First-principles data

Compound	Space group	System	Theory	Calculated VBM–CBM gap [eV]
GeSi5C6	#156	lattice fixed to that of SnSi5C6	GLLB-SC	2.95